Simulation summary

Crystal  Symmetry  System  Theory  Calculated band gap [eV]
CdPbTe2  R-3m  -  DFT-HSE06  0.21
RbPSe3  Immm  on the lattice of RbPS3  DFT-HSE06  1.23
Ca2Al3GaTe8  #6  -  DFT-PBEsol  0.89
InGaAl2Sb4  #115  at a pressure of 1 GPa  DFT-r2SCAN  0.82
NaGaO2  #166  +3% (0001) biaxial strain  DFT-PBEsol  2.76
CaSc3  #187  -  DFT-HSE06  0.00
RuCoNiAl3  P4mm  -2% biaxial strain in the (001) plane  DFT (LDA)  0.00
Mg2CdZnS4  #115  -  DFT-HSE06  3.41